DFT results

Within BEEF-vdW, orthorhombic Sr3BaO3 [Imm2] is found to have a computed band gap of 0.39 eV.
Within PET-OMat-S (machine-learned potential), tetragonal Fe5BGe2 [I4/mcm] (+3% biaxial strain in the (100) plane) is found to have an energy relative to the unstrained cell of 13.10 meV/atom and a mean in-plane stress, positive in tension of 5.959 GPa.
trigonal CdHg2SeTe2 [P3m1] was studied in Stillinger-Weber (force field) (remark: without LO-TO splitting), where its highest zone-center phonon frequency equals 237 cm⁻¹.
Within SevenNet-0+D3(BJ) (machine-learned potential), CIF3 [Cmc21] (+1.5% biaxial strain in the (010) plane, other dimensions held) is found to have an energy relative to the unstrained cell of 0.424 meV/atom and a mean in-plane stress, positive in tension of 0.218 GPa.
monoclinic silicon tetrafluoride (SiF4) [C2/c] (+1% biaxial strain in the (001) plane) was studied in HSE06+D3, where its mean electron effective mass equals 0.64 electron masses.
Within r²SCAN, hexagonal Al6In2Mn [P-62c] is found to have a density of states within about 0.4 eV of the Fermi level of 0.379 states/eV per atom, a spin polarisation near the Fermi level of -4.49 % and a largest spin moment on one atom of 3.574 μB.
Within GGA-PBEsol, tetragonal Ca2OPo [P4/nmm] is found to have a static dielectric constant of 15.3.
monoclinic SrAuAgO2 [C2/c] was studied in MACE-MPA-0 (machine-learned potential), where its lowest optical phonon at the zone centre (negative if imaginary) equals 36.52 cm⁻¹.
Within PBEsol+DMFT, tetragonal CuPt9Cr2 [P4/mmm] is found to have a largest lasting moment of a d shell in the paramagnet of 3.341 μB and a largest instantaneous moment of a d shell of 3.626 μB.
triclinic InPbCsBr5Cl [P1] (at 1.5 GPa) was studied in HSE, where its computed smallest direct gap equals 3.681 eV and its hole mass (harmonic mean over directions) equals 1.418 m_e.
tetragonal MnZr2Mg2 [I4/mmm] (-3% uniaxial strain along [110]) was studied in r²SCAN, where its lattice constant a equals 3.120 Å, its density equals 4.682 g/cm³, its mean distance to the nearest neighbour equals 2.839 Å, its shortest distance from Zr to its first shell of neighbours equals 2.652 Å and its longest distance from Zr to its first shell of neighbours equals 2.758 Å.
hexagonal vanadium digermanide (VGe2) [P6222] (+1% biaxial strain in the (0001) plane) was studied in MACE-MPA-0 (machine-learned potential), where its volume equals 14.8 Å³ per atom.
cubic RuAgRb2F6 [Fm-3m] (on the lattice of Rb2KRuF6) was studied in HSE, where its largest spin moment on one atom equals 0.876 μB.
Within rVV10, monoclinic C5H4Br2OS2 [C2/c] (remark: doubtful: the result may have an error that comes from the set-up or the analysis) is found to have a mean electron effective mass of 1.46 electron masses.
orthorhombic barium indate (Ba2In2O5) [Ima2] (-1% biaxial strain in the (001) plane) was studied in GGA-PBEsol (remark: doubtful), where its hole mass (harmonic mean over directions) equals 0.695 m_e.
orthorhombic SnGe3Pb6 [Imm2] was studied in GGA-PBEsol, where its volume equals 34.6 Å³ per atom.